AuCu2Zn, (110)-oriented film, approximately 9 Å in thickness, {101}-oriented in the parent tetragonal frame, silver in place of the outermost gold / HSE (remark: doubtful) / mean density of states in a window of roughly ±0.2 eV centred on EF 0.244 states/eV per atom
CaLa2Te3 in P-3m1, neutral La(Ca) center, 24-site supercell, all Δμ = 0 relative to the elemental phases / SevenNet-l3i5 (machine-learned potential) / defect formation enthalpy ΔHf 0.17 eV
ζ-V2O5 in C2/m, neutral O vacancy (site 7 of 8), 42-atom cell / WC / net spin magnetic moment per cell 1.987 Bohr magnetons / largest atomic spin magnetic moment 0.597 Bohr magnetons
Pb2STe in P1, Se(S) center (site 2 of 3), 1/6 substitution / N12-SX / theoretical largest gap near EF 1.016 eV / theoretical energy gap between occupied and unoccupied states 1.016 eV
In3P2As in P6_3mc / PET-OMat-S (machine-learned potential) (remark: without LO-TO splitting) / top zone-centre optical mode 309 cm⁻¹
chalcopyrite AgInS2 / r2SCANh / theoretical largest gap near EF 1.408 eV / theoretical energy gap between occupied and unoccupied states 1.408 eV [experiment: band gap = 1.87 eV (tetragonal chalcopyrite)]
NbSe2IBr in P-1 / rVV10 / CBM effective mass 1.04 m_0
Ga3N2P in C2, (100) surface plane, film 5.1 angstroms in thickness / GGA-PBEsol / theoretical minimum direct band gap 1.296 eV
Sc4CP2 in Pbam / r²SCAN / atomic volume 17.9 Å3/atom
Zr2Ta2Rh in I4/mmm, (110) surface plane, film 4.7 angstroms in thickness / BEEF-vdW / mean density of states in a window of roughly ±0.2 eV centred on EF 1.317 states/eV per atom
IrPt4Ni7 in P-3m1, Co(Ni) center (site 1 of 4), 14.3% Co-doped / PBEsol+DMFT / largest paramagnetic-state d-shell local moment at long times 1.499 Bohr magnetons / maximum short-time (τ = 0) d-shell moment 1.887 Bohr magnetons
Ca2YZn3 in P4/mmm, (110) surface plane, film 10.1 angstroms in thickness / r²SCAN / mean density of states in a window of roughly ±0.2 eV centred on EF 0.671 states/eV per atom
Mg2HgZn5S8 in P3m1 / GGA-PBEsol / theoretical largest gap near EF 1.108 eV / theoretical energy gap between occupied and unoccupied states 1.108 eV
Ba2LaTaO6 in C2/m, Sc substituting for Ta, 1 in 4 / B1WC (remark: doubtful: the k-mesh, or the interpolation on it, may be too coarse) / theoretical energy gap between occupied and unoccupied states 0.000 eV
InAl2AsSb2 in Imm2, (010) surface, 12.9 Å film / HISS+SOC / conduction band minimum below the vacuum level 4.06 eV
Ba2LuWO6 in Fm-3m / PET-OMat-S (machine-learned potential) / C11 32.97 GPa / C12 194.6 GPa / C44 69.77 GPa
Sc5CuSe2S6 in R3m / GGA-PBEsol / directionally averaged hole effective mass (harmonic mean) 0.825 m_0 / energy relative to the composition-weighted average of Sc5CuS8 and Sc5CuSe8 in their F-43m forms 2.219 meV per atom
Ba2Pd6BSb in C2/m, neutral B(Pd) center, supercell of 30 atoms / r²SCAN / greatest distance moved by any host atom 0.691 Å
Mn2Fe2CoNi11 in Pmmm, Cr substituting for Fe, 1 in 4 / GGA-PBEsol / mean density of states in a window of roughly ±0.4 eV centred on EF 0.987 states/eV per atom / spin polarisation of the electronic states near the Fermi level -0.05 % / net spin magnetic moment per cell 35.87 Bohr magnetons / largest atomic spin magnetic moment 3.101 Bohr magnetons
In3Al4AsSb6 in R3m, neutral Sb(i) center, 42-site supercell, all Δμ = 0 relative to the elemental phases / r²SCAN / defect formation enthalpy ΔHf 3.26 eV
GaAl3P2As2 in Amm2, Ge(As) center, 1/8 substitution / HSE / theoretical largest gap near EF 1.234 eV / theoretical energy gap between occupied and unoccupied states 0.000 eV
Sc3Cu7Zn2 in R-3m, Ag substituting for Cu (7-fold site), 14.3% Ag / DFT-LDA / mean density of states in a window of roughly ±0.4 eV centred on EF 0.720 states/eV per atom
GaBi2 in I4/mmm / HSE12s / mean density of states in a window of roughly ±0.2 eV centred on EF 0.388 states/eV per atom / mean carrier speed at the Fermi energy 12.03 10⁵ m/s
Mg2NiBr6 in C2/m, S(Br) center (next to 2 Mg and 1 Ni), 1/18 substitution / r2SCAN+rVV10 / a-axis lattice constant 13.99 Å / b-axis lattice constant 3.753 Å / cell length c 9.038 Å / average bond length at the dopant site (3 nearest neighbors) 2.415 Å / change in cell volume per atom -0.448 %
YZrSe3 in P2_1/m, (010) surface plane, film 5.7 angstroms in thickness / GGA-PBEsol / mean density of states in a window of roughly ±0.2 eV centred on EF 0.606 states/eV per atom
6H-BaRuO3 in P63/mmc, Au substituting for Ru (site 2 of 2), 1 in 6 / vdW-DF2 / mean density of states in a window of roughly ±0.4 eV centred on EF 0.671 states/eV per atom
ZrAuGa2 in P4/mmm, neutral V(Au) center, 32-site supercell, all Δμ = 0 relative to the elemental phases / MS0 (remark: doubtful: it includes the strain energy of another functional's geometry) / defect formation enthalpy ΔHf 1.87 eV
WCoGe in P-62m, (10-10) surface plane, film 20.7 angstroms in thickness / GGA-PBEsol / total magnetic moment per atom 0.28 Bohr magnetons per atom
La2PdAl2 in C2/m, (001) surface plane, film 9.2 angstroms in thickness / HISS (remark: doubtful: it includes the strain energy of another functional's geometry) / surface energy γ 1.06 J m⁻²
La2Ni3Zn5 in P-4m2, neutral Ni vacancy (5-fold site), 30-atom cell, from the pure elements / DFT-LDA (remark: doubtful: it includes the strain energy of another functional's geometry) / defect formation enthalpy ΔHf 0.95 eV
RbSbO2 in C2/c, (001) surface plane, film 9.3 angstroms in thickness / MACE-MPA-0 (machine-learned potential) / surface energy γ 0.25 J m⁻²
ZnPb3Se4 in Pm-3m / GGA-PBEsol / elastic Debye temperature θD 208.4 K